DFT results

At the rev-vdW-DF2 level, the band of the skeletal bend at CH bonded to two C and Hf (mixed with the bend of CH bonded to two C and Hf; skeletal bend at Hf bonded to 11 C and O; the higher in wavenumber of 2 such; 4 modes per cell) at the reacting site after the step O-H* + HfCp2Me2 → O-Hf(C5H5)2Me* + CH4 on α-cristobalite SiO2(101) surface with 4.9 single silanol groups per nm² (A_cell = 1.6 nm²) (remark: not checked against measurements; the product may have lower forms) shows an IR intensity per cell from the dynamic dipole normal to the surface of 3.7 km/mol.